We ran r2SCAN ΔSCF on amorphous GaZnO_x (Ga/Zn = 1/1) (defect-free, quenched sample 5) (remark: such values missed their lab check; a learned potential made the glass) and found that its shift in mean XPS binding energy difference (O 1s − Ga 2p), referenced to crystalline β-phase Ga2O3 is -0.13 eV and its Δ[E_B(O 1s) − E_B(Zn 2p)] (mean binding energies, relative to crystalline ZnO) is -0.14 eV.